Compound, Space group, Method, Remark, Enthalpy of mixing ΔH_mix from the Fm3̄m end members SrO and SrS [meV per atom]
Sr₄SO₃, Pm3̄m, PBE, doubtful: the cell and its end members may not have kept one structure, 201.6